Within r²SCAN, Σ3 [1-10](111) symmetric tilt grain boundary in fcc Al is found to have a d_min(Al-Al) of 2.82 Å.
Within r²SCAN, the Σ43 (335)[1-10] symmetric tilt grain boundary in CsCl-type NiAl (remark: a lower structure may exist; may depend on the cell's size) is found to have a closest Al-Al approach of 2.63 Å, a nearest-neighbour Al–Ni spacing (minimum) of 2.26 Å and a closest Ni-Ni approach of 2.36 Å.
the Σ57 (445)[1-10] symmetric tilt grain boundary in CsCl-type RuAl was studied in r²SCAN, where its closest Al-Al approach equals 2.59 Å, its nearest-neighbour Al–Ru spacing (minimum) equals 2.27 Å and its closest Ru-Ru approach equals 2.32 Å.
the (332)[1-10] symmetric tilt grain boundary in θ-CuAl2 was studied in r²SCAN (remark: may include another fault beside the boundary), where its closest Al-Al approach equals 2.67 Å, its nearest-neighbour Al–Cu spacing (minimum) equals 2.51 Å and its closest Cu-Cu approach equals 2.40 Å.